First-principles data

Calculations on GaO4V (Fd-3m, cubic) with hybrid DFT (HSE06) yield a calculated band gap of 4.68 eV. Calculations on ClI5In2KY (P1, triclinic) with r²SCAN+SOC yield a calculated band gap of 2.93 eV.